Simulation summary

Ge₂Sb₅Sn₂ (R3̄m, rhombohedral) / r2SCAN+rVV10 / crystallographic density Dx: 6.11 g/cm3 / formation energy with respect to competing phases: 35 meV/atom / E_coh: 3.20 eV atom⁻¹ / DOS(EF): 0.07 per eV per atom
GaInIrS₅ (P2/m, monoclinic), no spin / r2SCAN+rVV10 / crystallographic density Dx: 5.73 g/cm3 / E_coh: 4.23 eV atom⁻¹
MoNiP (P6̄2m, hexagonal) / r²SCAN / crystallographic density Dx: 8.47 g/cm3 / formation energy with respect to competing phases: -43 meV/atom / E_coh: 5.14 eV atom⁻¹ / DOS(EF): 0.79 per eV per atom [experimental value: density = 8.26 g/cm³ (ordered Fe2P (C22) type, measured density)]
GaMoSc₂ (Fm3̄m, cubic) / r²SCAN / crystallographic density Dx: 5.80 g/cm3 / formation energy with respect to competing phases: 223 meV/atom / E_coh: 4.32 eV atom⁻¹ / DOS(EF): 0.65 per eV per atom
Ga₂Mn₂O₅ (P6₃/mmc, hexagonal) / r2SCAN+U / crystallographic density Dx: 5.30 g/cm3
Ag₃Bi₃NiSc (Amm2, orthorhombic) / r2SCAN+rVV10 / crystallographic density Dx: 9.72 g/cm3 / formation energy with respect to competing phases: 41 meV/atom / E_coh: 3.51 eV atom⁻¹ / DOS(EF): 0.20 per eV per atom
B₂₀Li₃Mo₄Nb₃ (Imm2, orthorhombic) / r²SCAN / crystallographic density Dx: 5.76 g/cm3 / formation energy with respect to competing phases: 21 meV/atom / E_coh: 6.25 eV atom⁻¹ / DOS(EF): 0.17 per eV per atom
BaGe₂HgO₆ (C2/c, monoclinic) / r²SCAN / crystallographic density Dx: 6.34 g/cm3 / formation energy with respect to competing phases: 54 meV/atom / E_coh: 4.57 eV atom⁻¹
AsCa₂CuGeSn (P6₃mc, hexagonal) / r²SCAN / crystallographic density Dx: 4.79 g/cm3 / formation energy with respect to competing phases: 15 meV/atom / E_coh: 3.75 eV atom⁻¹ / DOS(EF): 0.03 per eV per atom
GeO₂Zr₂ (Cmcm, orthorhombic) / r²SCAN / crystallographic density Dx: 6.64 g/cm3 / formation energy with respect to competing phases: 75 meV/atom / E_coh: 6.71 eV atom⁻¹ / DOS(EF): 0.12 per eV per atom
Ag₄NiTe₄ (Immm, orthorhombic) / r2SCAN+rVV10 / crystallographic density Dx: 8.38 g/cm3 / formation energy with respect to competing phases: 126 meV/atom / E_coh: 3.08 eV atom⁻¹ / DOS(EF): 0.47 per eV per atom
FNiSe₅Si₂ (C2/m, monoclinic) / r2SCAN+rVV10 / crystallographic density Dx: 4.25 g/cm3 / formation energy with respect to competing phases: 53 meV/atom / E_coh: 4.03 eV atom⁻¹ / DOS(EF): 0.13 per eV per atom
GeO₄Sn₂ (P2₁, monoclinic) / r2SCAN+rVV10 / crystallographic density Dx: 5.91 g/cm3 / formation energy with respect to competing phases: 63 meV/atom / E_coh: 4.81 eV atom⁻¹
α-As / DFT-LDA / crystallographic density Dx: 6.09 g/cm3 / formation energy with respect to competing phases: 0 meV/atom / DOS(EF): 0.08 per eV per atom [experimental value: density = 5.75 g/cm³ (calculated from X-ray cell)]
VO2 (C2/c) / r2SCAN+U / crystallographic density Dx: 3.85 g/cm3 [experimental value: VO2 (monoclinic, P21/c): density = 4.65 g/cm³ (X-ray density)]
CaF₆Ti (Fm3̄m, cubic) / r²SCAN / crystallographic density Dx: 2.40 g/cm3 / formation energy with respect to competing phases: -21 meV/atom / E_coh: 5.42 eV atom⁻¹
Mo₄N₅Y (Pbcm, orthorhombic) / r²SCAN / crystallographic density Dx: 7.28 g/cm3 / E_coh: 5.75 eV atom⁻¹ / DOS(EF): 0.348 per eV per atom
BPd (C2/m, monoclinic) / r²SCAN / crystallographic density Dx: 9.07 g/cm3 / formation energy with respect to competing phases: 227 meV/atom / E_coh: 5.13 eV atom⁻¹ / DOS(EF): 0.25 per eV per atom
Bi₂Ni₂S₅ (C2/m, monoclinic) / r2SCAN+rVV10 / crystallographic density Dx: 6.44 g/cm3 / formation energy with respect to competing phases: 56 meV/atom / E_coh: 3.79 eV atom⁻¹
ramsdellite MnO2 (Pnma) / r²SCAN / crystallographic density Dx: 4.87 g/cm3 / formation energy with respect to competing phases: 10 meV/atom / E_coh: 4.97 eV atom⁻¹ [experimental value: density = 4.83 g/cm³ (ramsdellite, measured specific gravity); MnO2 (phase not stated): cohesive energy = 1299.1 kJ/mol (enthalpy of atomisation at 298 K)]
CuNi₄Se₅ (Pnma, orthorhombic) / r2SCAN+rVV10 / crystallographic density Dx: 6.96 g/cm3 / formation energy with respect to competing phases: 21 meV/atom / E_coh: 4.04 eV atom⁻¹ / DOS(EF): 0.31 per eV per atom
AlN₆Ta₃ (Pnma, orthorhombic) / r²SCAN / crystallographic density Dx: 9.40 g/cm3 / formation energy with respect to competing phases: 132 meV/atom / E_coh: 6.83 eV atom⁻¹
CrF₇Mo (P1̄, triclinic) / r2SCAN+U+rVV10 / crystallographic density Dx: 4.17 g/cm3 / formation energy with respect to competing phases: 7 meV/atom
GeSe₅V₂ (R3̄m, rhombohedral) / r2SCAN+rVV10 / crystallographic density Dx: 5.46 g/cm3 / formation energy with respect to competing phases: 148 meV/atom / E_coh: 4.03 eV atom⁻¹ / DOS(EF): 0.21 per eV per atom
Cu₂FO₂Rh (P6₃/mmc, hexagonal) / r²SCAN / crystallographic density Dx: 7.04 g/cm3 / formation energy with respect to competing phases: 221 meV/atom / E_coh: 4.07 eV atom⁻¹ / DOS(EF): 0.73 per eV per atom
SeSiTe (P2₁/c, monoclinic) / r2SCAN+rVV10 / crystallographic density Dx: 4.10 g/cm3 / E_coh: 3.62 eV atom⁻¹
AsMnTl (P4/nmm, tetragonal) / r²SCAN / crystallographic density Dx: 7.55 g/cm3 / E_coh: 3.03 eV atom⁻¹ / DOS(EF): 0.057 per eV per atom
AuInO₅Zn₃ (P3m1, trigonal) / r²SCAN / crystallographic density Dx: 7.55 g/cm3 / formation energy with respect to competing phases: 6 meV/atom / E_coh: 3.90 eV atom⁻¹
Sb₂Se₇Si (P1̄, triclinic) / r2SCAN+rVV10 / crystallographic density Dx: 4.36 g/cm3 / formation energy with respect to competing phases: 75 meV/atom / E_coh: 3.15 eV atom⁻¹
AlO₇TaW (Cc, monoclinic) / r2SCAN+rVV10 / crystallographic density Dx: 7.92 g/cm3 / formation energy with respect to competing phases: 53 meV/atom / E_coh: 6.88 eV atom⁻¹
ZrTiMn3Ni (R3m) / r²SCAN / crystallographic density Dx: 6.61 g/cm3 / formation energy with respect to competing phases: -5 meV/atom / E_coh: 4.36 eV atom⁻¹ / DOS(EF): 0.46 per eV per atom
Al₄Co₈Fe₃Zr (P4/mmm, tetragonal) / r²SCAN / crystallographic density Dx: 7.29 g/cm3 / formation energy with respect to competing phases: 36 meV/atom / E_coh: 4.87 eV atom⁻¹ / DOS(EF): 0.21 per eV per atom